Simulation summary

According to transition-state theory on HSE06-D3(BJ)//r2SCAN+rVV10 with a ωB97M-V cluster correction, the etch step (*Si)2SnF2 + HF(g) → (*Si)SnF3 + *SiH (HF breaking the Sn-Si back bond; once the site has reacted with 1 F2; Sn in place of the reacting Si atom) on (2×1)-reconstructed Si(100) surface with each dimer atom capped by a single F (computational cell spanning 1.18 nm² in the surface plane) (remark: r2SCAN+rVV10 missed its lab check on barriers) has a log10 of the rate of crossing the barrier in s⁻¹ (from the gas at 1 Torr, per free site, 25 °C) of -20.4, a log10 of the rate of crossing the barrier in s⁻¹ (from the gas at 1 Torr, per free site, 250 °C) of -10.4, a log10 of the rate of crossing the barrier in s⁻¹ (from the gas at 1 Torr, per free site, 600 °C) of -5.0, a log10 of the rate constant of crossing the barrier in s⁻¹ (from the adsorbed state, 25 °C) of -16.8, a log10 of the rate constant of crossing the barrier in s⁻¹ (from the adsorbed state, 250 °C) of -4.3 and a log10 of the rate constant of crossing the barrier in s⁻¹ (from the adsorbed state, 600 °C) of 2.4. At the transition-state theory on HSE06-D3(BJ)//r2SCAN+rVV10 level, the etch step (*O)2SiF2 + HF(g) → (*O)SiF3 + *OH (HF breaking the Si-O back bond; once the site has reacted with 1 HF) on a-SiO2 with 4.1 OH/nm² (bonded neighbors of one Si in the initial state: F (1.57 Å), F (1.57 Å), O (1.61 Å), O (1.61 Å), lateral cell area 1.45 nm²) (remark: r2SCAN+rVV10 missed its lab check on barriers; one patch of a glass that a learned potential made; one site of one small amorphous model; the surface is metastable, as it has a lower form) shows a log10 of the rate of crossing the barrier in s⁻¹ (from the gas at 1 Torr, per free site, 250 °C) of -6.0, a log10 of the rate of crossing the barrier in s⁻¹ (from the gas at 1 Torr, per free site, 600 °C) of -2.6, a log10 of the rate constant of crossing the barrier in s⁻¹ (from the adsorbed state, 25 °C) of -12.5, a log10 of the rate constant of crossing the barrier in s⁻¹ (from the adsorbed state, 250 °C) of -1.8 and a log10 of the rate constant of crossing the barrier in s⁻¹ (from the adsorbed state, 600 °C) of 3.9.